{"formula": "Nb6AlP", "sg": "Pm-3", "xc": "DFT-PBEsol", "electronic density of states near the Fermi level (within about 0.2 eV) [states/eV per atom]": 1.097}
{"formula": "InGa3Se2S2", "sg": "P3m1", "case": "-1.5% uniaxial strain along [1-100]", "xc": "PBE+D3(BJ)", "lowest zone-centre optic mode frequency (negative when imaginary) [cm-1]": 19.35}
{"formula": "TiN", "sg": "P-6m2", "xc": "DFT-PBEsol", "energy difference ΔE vs. the rock salt (B1) structure [meV per atom]": 352.9}
{"formula": "ordered Mg0.25Cd0.5Hg0.25Te", "sg": "Cm", "case": "+2.4% [001] uniaxial strain, lateral dimensions fixed", "xc": "DFT-PBEsol", "electron band mass [m_e]": 0.06}
{"formula": "ZnCr2O4", "sg": "I41/amd", "case": "+0.75% biaxial strain in the (001) plane", "xc": "DFT (LDA)", "electron band mass [m_e]": 0.87}
{"formula": "ordered Zr0.5Hf0.5O2", "sg": "Cmmm", "xc": "GW (G₀W₀@PBE)", "calculated Eg [eV]": 5.3}
{"formula": "InCuO", "sg": "Cmme", "case": "at 3 GPa", "xc": "DFT-PBEsol", "V/N [Å³/atom]": 15}
{"formula": "NbSi5C3Ge3", "sg": "P3m1", "case": "(0001)-plane biaxial strain: +3.6%", "xc": "DFT-PBE", "a [Å]": 3.596, "unit cell dimension c [Å]": 18.01, "theoretical density [g/cm³]": 4.011, "⟨dNN⟩ [Å]": 2.088, "shortest C–X distance (X in the first shell) [Å]": 1.868, "first-shell C bond distance (max.) [Å]": 2.147}